DFT results

## W2HfSi2C5 [P3m1]
DFT-LDA results
computed bandgap energy: 0.00 eV

## Sr2Ge [Fm-3m], -1.5% uniaxial strain along [111]
DFT (PBEsol) results
ΔE vs. the undeformed cell: 0.904 meV per atom
σ (uniaxial, tension positive): -0.535 GPa